Cl⁻ binding to [RhCl₂(H₂O)₄]⁺ in water (giving [RhCl₃(H₂O)₃] + H₂O) by r2SCAN-D4/SMD//B3LYP-D4 with no outer waters (remark: the same calculation in ωB97M-V/SMD missed its lab check; the method's mean absolute error on like measurements is 10.1 log units) -> log K for binding at 25 °C 11.2